First-principles data

When a neutral Te-site vacancy (next to 3 Sb) in GeSb2Se2Te2 (R3m) (28-atom cell, chemical potentials of the pure elements) is calculated with PET-OMat-S (machine-learned potential) (remark: doubtful: it includes the strain energy of another functional's geometry), the defect formation energy is 1.40 eV.
When MnFe2 (001) (Fmmm) (thickness t = 12.1 Å) is calculated with MEAM (force field), the surface energy is 2.31 J/m^2.
We ran r2SCAN+D3(BJ) on Nb2WCN2 (P3m1) and found that its density of states N(E) averaged over approximately EF ± 0.4 eV is 0.144 states/eV per atom.
When Ni2Cu3 (001) (C2/m) (thickness t = 4.0 Å) is calculated with r2SCAN+rVV10 (remark: doubtful), the density of states N(E) averaged over approximately EF ± 0.2 eV is 1.407 states/eV per atom.
We ran DFT-PBE on a neutral P-site vacancy in Al2PAs (R3m) (28-atom supercell) and found that its total spin magnetic moment of the cell is 1 μB and its largest local spin magnetic moment μ_spin is 0.056 μB.
We ran DFT-r2SCAN on a neutral O-site vacancy (next to 2 Ir and 1 Rh) in RhIrO4 (Cmmm) (24-atom supercell) and found that its density of states N(E) averaged over approximately EF ± 0.4 eV is 0.452 states/eV per atom.
We ran DFT-PBEsol on a substitutional Pb impurity at the In site in InSc3O6 (R3) (1 out of 4) and found that its lattice parameter along the a axis is 5.395 Å, its lattice parameter c is 14.32 Å, its mean dopant-site bond length (CN = 6) is 2.341 Å and its ΔV/V (per-atom volumes) is 1.272 %.
When Pd2GeSi (Pmn21) is calculated with PET-OMAD-S (machine-learned potential), the B0 is 147 GPa.
We ran MACE-MPA-0 (machine-learned potential) on a substitutional Hf impurity at the Ti site (site 3 of 3) in Ti3Ta3Al2C4 (P3m1) (1 out of 12) and found that its substitution energy is 0.11 eV.
We ran DFT-PBE on MgS (10-10) (P63mc) (thickness t = 10.5 Å) and found that its surface energy is 0.86 J/m^2.
When hexagonal Na3Sb (P63/mmc) is calculated with DFT-PBE, the calculated widest band gap in the vicinity of the Fermi level is 0.490 eV and the calculated HOMO-LUMO gap is 0.490 eV. When it is measured, the band gap is 1.1 eV (hexagonal, Na3As type, n-type).
When GaAlS3 (001) (C2/m) (thickness t = 20.3 Å) is calculated with HSE06@PBE, the calculated energy band gap is 2.65 eV.
When the (100) surface of Si3GeSn2 (I-4m2) (8.3 Å film, hydrogen-capped) is calculated with PW91 (remark: doubtful: it includes the strain energy of another functional's geometry), the E_surf with the bulk solid and H2 molecules as reference states is 0.139 J/m^2.
When a neutral O interstitial in IrO2 (P42/mnm) (24-atom cell, O-rich) is calculated with DFT-PBEsol (remark: doubtful: it includes the strain energy of another functional's geometry), the defect formation energy is 3.11 eV.
We ran DFT-HSE06 on Li3PS4 (I-42m) and found that its calculated energy band gap is 3.97 eV.
We ran DFT-PBEsol on a substitutional Cu impurity at the Mg site in diopside (CaMgSi2O6) (1 out of 4) and found that its substitution energy is 5.64 eV.
We ran DFT-PBEsol on the (010) surface of PtPdSi2 (Pmc21) (6.1 Å film) and found that its work function Φ is 4.82 eV.
We ran PET-OMat-S (machine-learned potential) on TiWNi4 (C2/m) and found that its B0 is 204 GPa.
We ran DFT-PBEsol on a neutral Se vacancy in AgSnSe2 (R-3m) (28-atom cell, from the pure elements) (remark: doubtful: it includes the strain energy of another functional's geometry) and found that its defect formation energy is 1.90 eV.
We ran DFT-PBEsol on Si2CGe (P-4m2) and found that its density of states N(E) averaged over approximately EF ± 0.4 eV is 0.190 states/eV per atom.
We ran DFT-PBEsol on HfZrNbGeO8 (Pm) and found that its formation energy per atom is -2.80 eV/atom.
We ran DFT-PBE on CoNi3GeSi3 (Pm) and found that its density of states N(E) averaged over approximately EF ± 0.4 eV is 0.306 states/eV per atom.
We ran SevenNet-l3i5 (machine-learned potential) on NiAl (10-10) (R-3m) (thickness t = 8.7 Å) and found that its surface energy is 1.47 J/m^2.
When a (11-20)-cut slab of NbN (~9 Å thick, outermost Nb replaced by Zr) is calculated with DFT-PBE, the work function Φ is 3.63 eV.